Simulation summary

Q: What does r2SCAN + SOC give for holes in BaTeO4 (P21/c)?
A: The highest power factor normalised by the relaxation time at 300 K is 11 ×10¹⁰ W/(m K² s), the highest power factor normalised by the relaxation time at 600 K is 22 ×10¹⁰ W/(m K² s) and the highest power factor normalised by the relaxation time at 900 K is 23 ×10¹⁰ W/(m K² s).